How well do first-principles methods describe CuH (P63mc)?

Lattice constant a
- calculated, DFT (PBEsol): 2.828 Å
- calculated, DFT-LDA: 2.785 Å
- calculated, RPBE: 2.893 Å
- calculated, HSE06 hybrid DFT: 2.866 Å
- calculated, r²SCANh: 2.837 Å
- calculated, r²SCAN0: 2.848 Å
- calculated, HSE06+D3: 2.805 Å
- calculated, OFR2: 2.816 Å
- calculated, DFT (PBE): 2.861 Å
- calculated, B3LYP: 2.907 Å
- calculated, PBE0: 2.864 Å
- calculated, BLYP: 2.911 Å
- calculated, revPBE+D3: 2.777 Å
- calculated, r2SCAN meta-GGA: 2.828 Å
- lab: 2.89 Å (wurtzite, X-ray and neutron diffraction)
- lab: 2.893 Å (wurtzite)
- lab: 2.899 Å (wurtzite)

Density
- calculated, DFT (PBEsol): 6.878 g/cm³
- calculated, DFT (PBE): 6.592 g/cm³
- calculated, r2SCAN meta-GGA: 6.81 g/cm³
- calculated, r²SCAN+rVV10: 6.89 g/cm³
- lab: 6.38 g/cm³ (298 K)
- lab: 6.39 g/cm³ (wurtzite)

Bulk modulus
- calculated, revPBE: 101 GPa
- calculated, r2SCAN meta-GGA: 119 GPa
- calculated, PBE0: 104 GPa
- calculated, BLYP: 90.8 GPa
- calculated, r²SCAN0: 108 GPa
- calculated, RPA, on the r²SCAN structure: 121 GPa
- calculated, MS2: 121 GPa
- calculated, DFT (PBEsol): 126.8 GPa
- calculated, DFT (PBE): 110 GPa
- calculated, DFT-LDA: 141 GPa
- calculated, r²SCAN+rVV10: 124 GPa
- calculated, optB88-vdW: 106 GPa
- calculated, LAK: 97.4 GPa
- calculated, HSE06 hybrid DFT: 103 GPa
- lab: 72.5 GPa (298 K, DAC XRD compression)